Computed values

crystal & symmetry & system & theory & result \\
\hline
Pt2Mo-type VNi₂ & Immm, orthorhombic & applied [010]–[100] shear of +4.5% & HSE06 & density of states within about 0.2 eV of the Fermi energy 0.598 states/eV per atom; Fermi velocity averaged over the Fermi surface 5.051 10⁵ m/s; E_strained − E_unstrained 8.888 meV per atom; shear component of the stress tensor 5.730 GPa \\
Au2 Sr1 Zn2 & P4/nmm, tetragonal & using the SrAu₂Al₂ cell parameters & HSE06 & density of states within about 0.2 eV of the Fermi energy 0.373 states/eV per atom \\
Al1 Ge1 Hf1 & Cmcm, orthorhombic & +1.5% (001) biaxial strain & HSE06 & density of states within about 0.2 eV of the Fermi energy 0.334 states/eV per atom \\
InGa2P2Sb & Imm2 & +1.5% biaxial strain in the (010) plane, other dimensions held & PBEsol & density of states within about 0.2 eV of the Fermi energy 0.021 states/eV per atom; E_strained − E_unstrained 4.850 meV per atom; ⟨σ∥⟩ (tension positive) 2.179 GPa \\
ordered Ba₀.₅Ca₀.₅Ta₀.₅Nb₀.₅O₃ & F-43m, cubic & - & PBEsol & density of states within about 0.2 eV of the Fermi energy 0.252 states/eV per atom \\
Sr3Si2SnGe & Imm2 & - & PBEsol & density of states within about 0.2 eV of the Fermi energy 0.589 states/eV per atom \\
Ba1 Ni3 Si1 & P4/nmm, tetragonal & - & HSE06 & density of states within about 0.2 eV of the Fermi energy 0.339 states/eV per atom \\
Fe1 Li1 N1 & Pmn2₁, orthorhombic & - & PBEsol & density of states within about 0.2 eV of the Fermi energy 0.371 states/eV per atom \\